Calculated properties

r²SCAN+U+rVV10 gives KMnFeCl6 (P312) an electron band mass of 27.00 m₀.
r²SCAN predicts that Cu2O(SeO4) (C2/c) has an electron band mass of 1.50 m₀.
r²SCAN+rVV10 predicts that Rb2CdPuSe4 (P2/m) has an electron band mass of 13.00 m₀.
r²SCAN gives YAl3O6 (C2/c) an electron band mass of 0.53 m₀.
r²SCAN predicts that Ba2ZnAlF9 (Pnma) has an electron band mass of 0.57 m₀.
r²SCAN gives Li2AgTcF8 (Cmmm) an electron band mass of 5.40 m₀.
r²SCAN predicts that NaLi2AsO4 (Pmn21) has an electron band mass of 0.54 m₀.
r²SCAN predicts that Ba2AgF8 (Immm) has an electron band mass of 5.10 m₀.
r²SCAN predicts that Na3Cr2TiS6 (C2/m) has an electron band mass of 1.90 m₀.
r²SCAN+rVV10 predicts that Sr2NpZrS6 (P21/c) has an electron band mass of 9.50 m₀.
r²SCAN+rVV10 predicts that SbSe2 (C2/m) has an electron band mass of 0.31 m₀.
r²SCAN+U+rVV10 gives Co2SbBr8 (C2/m) an electron band mass of 5.50 m₀.
r²SCAN+rVV10 gives C22H18N2O4 (P-1) an electron band mass of 8.70 m₀.
r²SCAN+rVV10 predicts that C10H14N2O3 (P-1) has an electron band mass of 14.00 m₀.
r²SCAN+rVV10 gives Rb2CeAcS4 (P2/m) an electron band mass of 13.00 m₀.
r²SCAN+U gives KV3O7 (C2/m) an electron band mass of 7.30 m₀.